Simulation summary

* fluorinated m-HfO2(-111), F areal density 18.3 × 10¹⁴ cm⁻², reaction Hf(SCH3)* + 3 F* → Hf vacancy + HfF3(SCH3)(g) at a top Hf atom (originally bonded to 6 F; already out on the surface, 6.3 Å from its lattice site), rebuilt surface, 1.31 nm² simulation cell: r2SCAN+rVV10 (remark: not checked against measurements; the surface has many rebuilt forms, and lower ones may exist; the surface is metastable, as it has a lower form) desorption energy of the etch product 2.68 eV
* α-AlF3(01-12) with one added AlF3 unit, reaction Al(N2H4)* + 3 F* → AlF3(N2H4)(g) at the added Al atom (originally bonded to 5 F), 1.92 nm² cell: rev-vdW-DF2//r2SCAN+rVV10 (remark: not checked against measurements; a state may be metastable) desorption energy of the etch product 3.22 eV
* fluorinated α-Al2O3(0001), with 10.2 F per nm², reaction Al(en)* + 3 F* → Al vacancy + AlF3(en)(g) (en = ethylenediamine) at a top Al atom (originally bonded to 3 F and 3 O), in a rebuilt form of the surface, 1.37 nm² cell: HSE06-D3(BJ)//r2SCAN+rVV10 (remark: not checked against measurements; a state may be metastable; the surface has many rebuilt forms, and lower ones may exist) desorption energy of the etch product 5.83 eV